Q: What does r2SCAN meta-GGA give for TaNbVRu in F$\bar{4}$3m, no. 216?
A: The energy of formation is -0.3 eV/atom.